Ga3AlN3As (Cm)
functional: hybrid DFT (HSE06)
formation energy from the elements: -0.38 eV per atom